Computed values

The P-F pair (PSi–FO) in α-quartz silicon(IV) oxide (P3$_2$21) (charge 0, C1 symmetry, atom: the defect's F, with 1 Si as neighbours) was studied in DFT (r2SCAN), where its largest wavenumber from the one-atom partial Hessian (rest of the lattice frozen) equals 729 cm^-1, its ν̃_E (intermediate-stiffness axis, all other atoms fixed) equals 238 cm^-1 and its ν̃_E (softest axis, all other atoms fixed) equals 224 cm^-1.